Task: estimate the SCAN result for SrBi2HfS4O2 (P1, No. 1) (remark: doubtful: it includes the strain energy of another functional's geometry).
Answer: energy relative to the composition-weighted average of SrBi2HfO6 and SrBi2HfS6 in their R3 forms -19.00 meV atom⁻¹

Q: What does rev-vdW-DF2 give for a sheet of InSbS4 (P2/m) (1 layer)?
A: The EA is 6.12 eV.

Q: What does PET-OMat-S (machine-learned potential) give for an In substitutional on Tl (In_Tl) in Tl2ZrF6 (P-3m1, No. 164) (1 in 6)?
A: The substitutional energy is 0.41 eV.

Q: What does r2SCAN+rVV10 give for the (11-20) facet of SrPtTeO6 (P312, No. 149) (10.5 Å film) (remark: doubtful: it includes the strain energy of another functional's geometry)?
A: The γ_surf is 1.75 J/m2.

Task: estimate the DFT (r2SCAN) result for Cu substituting for Ta (site 1 of 2) in SrTa4O11 (P6322) (1 in 8).
Answer: substitutional energy 13.14 eV

Task: estimate the DFT (r2SCAN) result for an Y substitutional on Pt (Y_Pt) in NiAs-type PtSn (1 in 16).
Answer: lattice constant a 4.164 Å, length of lattice vector c 5.567 Å, mean distance between the dopant and its 8 nearest neighbours 2.948 Å and ΔV_atom/V_atom 2.982 %

Q: What does hybrid DFT (HSE06) give for the (110) surface of HfZr2CN2 (I4/mmm) (11.4 Å film)?
A: The workfunction is 2.35 eV.

As measured, Ca3V2O8 (R3c) has a refractive index of 1.89 (single crystal, about 2% Nd).
Task: estimate the DFT (r2SCAN) result for Ca3V2O8 (R-3m, No. 166).
Answer: E_onset (α = 10 μm⁻¹) 4.149 eV, reflectivity at 589 nm 13.67 %, refractive index at 589 nm 2.173, optical constant k at λ = 589 nm 0.000, refractive index at 193 nm 2.011 and optical constant k at λ = 193 nm 1.043

Q: What does BLYP give for a Si substitutional on Al (Si_Al) in AgAlSe2 (P42/m, No. 84) (1 in 8) (remark: doubtful: it includes the strain energy of another functional's geometry)?
A: The substitutional energy is 2.99 eV.

Q: What does mBEEF give for a neutral Te-on-Pb antisite (next to 2 S and 4 Te) in Pb2STe (P-1) (32-atom cell, from the pure elements) (remark: doubtful: it includes the strain energy of another functional's geometry)?
A: The energy of formation is 1.35 eV.

Task: estimate the DFT (LDA) result for the (11-20) facet of Nb3CrAl2C2 (P3m1, No. 156) (7.6 Å film) (remark: doubtful: it includes the strain energy of another functional's geometry).
Answer: γ_surf 3.04 J/m2

Task: estimate the DFT (r2SCAN) result for a neutral Al antisite on the Pt site (Al_Pt) in CaPtPdAl2 (P4/nmm, No. 129) (40-atom cell).
Answer: average outward movement of the atoms coordinating the defect site 0.084 Å and maximum host-atom displacement Δr_max 0.256 Å

Task: estimate the DFT (r2SCAN) result for Li substituting for Mo in Mo2GaC MAX phase (P63/mmc) (1 in 16).
Answer: lattice constant a 3.046 Å, length of lattice vector c 13.13 Å, mean distance between the dopant and its 3 nearest neighbours 2.108 Å and ΔV_atom/V_atom -0.638 %

Q: What does hybrid DFT (HSE06) give for the (110) facet of MgZn2O3 (C2221, No. 20) (12.9 Å film)?
A: The EA is 4.09 eV.

Task: estimate the HSE06+D3 result for Hf2S3Se (P-3m1).
Answer: calculated direct gap Eg,dir 1.623 eV

Q: What does DFT-PBEsol give for PtNi7Ge5Si3 (Pm, No. 6)?
A: The density of states within about 0.4 eV of the Fermi energy is 0.298 states/eV per atom.

Q: What does DFT (r2SCAN) give for a (001) surface slab of AuBi (about 12 Å thick)?
A: The calculated band gap Eg is 0.00 eV.

Q: What does r2SCAN+SOC give for the (11-20) facet of AuIn2SnBi (P3m1, No. 156) (4.5 Å film) (remark: doubtful)?
A: The workfunction is 4.10 eV.

Task: estimate the N12 result for a neutral Rh vacancy in Nb4Rh (R-3m) (35-atom cell).
Answer: density of states within about 0.4 eV of the Fermi energy 0.997 states/eV per atom

Task: estimate the DFT-PBEsol result for Ga5Al2N5As2 (Cm, No. 8).
Answer: density of states within about 0.4 eV of the Fermi energy 0.086 states/eV per atom

Q: What does DFT-PBEsol give for the neutral Te vacancy (V_Te) (site 2 of 4) in ZnIn5Te8 (C2, No. 5) (28-atom cell, from the pure elements)?
A: The energy of formation is 0.36 eV.

Measurements on undoped As2S5 (amorphous) find an optical gap of 2.2 eV (optical absorption edge).
Q: What does TASK give for P substituting for As in As2S5 (C2/c) (1 in 8)?
A: The calculated max. energy gap near EF is 1.812 eV and the calculated HOMO-LUMO gap is 1.812 eV.

Task: estimate the mBEEF result for BaMg6Ag2 (P4/mmm).
Answer: density of states within about 0.4 eV of the Fermi energy 0.479 states/eV per atom

Task: estimate the MACE-MPA-0 (machine-learned potential) result for SmTlTe2 (R-3m, No. 166).
Answer: cell volume per atom 36.8 Å³ per atom

Task: estimate the SevenNet-l3i5+D3(BJ) (machine-learned potential) result for NbVO5 (P4/nmm, No. 129).
Answer: cell volume per atom 13.8 Å³ per atom

Task: estimate the r2SCAN+SOC result for the (100) surface of Au2PdSn (I-4m2) (4.1 Å film).
Answer: calculated band gap Eg 0.00 eV

Q: What does DFT (r2SCAN) give for the (001) facet of ScIrAl2 (Cmcm, No. 63) (3.5 Å film)?
A: The mean NN distance is 2.511 Å, the separation of the film's two opposite outermost atomic planes is 2.543 Å and the smallest interatomic separation is 2.483 Å.

Task: estimate the DFT (r2SCAN) result for WTiMo2Se7S (P1) (close pair) (remark: doubtful: it includes the strain energy of another functional's geometry).
Answer: pair binding energy (negative = bound) 0.035 eV

Task: estimate the SevenNet-l3i5 (machine-learned potential) result for Pb8Se3S3 (C2/m, No. 12).
Answer: bulk modulus K 27 GPa

Task: estimate the hybrid DFT (HSE06) result for MgZn3Se3Te (P3m1, No. 156).
Answer: ΔEf -0.92 eV per atom

Task: estimate the DFT (r2SCAN) result for the (110) facet of BaPo (Fm-3m, No. 225) (5.0 Å film).
Answer: EA 1.95 eV

Task: estimate the HISS result for the (11-20) facet of Ba2SrAg (R3m, No. 160) (6.8 Å film).
Answer: density of states within about 0.2 eV of the Fermi energy 1.146 states/eV per atom